clean NiAl(110), surface Ni atom (bonded to 6 Al and 4 Ni, and to F of the adsorbate; 0.2 Å below the adsorbate-free surface's top heavy atom; one of 2 alike) beside reacted SF4 (split into S (on Al and Ni), 2 × F (on Al and Ni) and 2 × F (on Al)), surface concentration Γ = 1.08 nm⁻² by r²SCAN ΔSCF on r²SCAN+rVV10 geometries (remark: its lab check passed, but had no case like this; other products may be lower) => Ni 2p3/2 core-level binding energy relative to EF (calibrated against one experimental peak) 852.29 eV, Ni 2p3/2 CLS relative to the substrate component -0.58 eV, initial-state component of the Ni 2p3/2 binding energy shift with respect to the substrate line -0.53 eV, final-state term of ΔEB(Ni 2p3/2) relative to the substrate peak -0.05 eV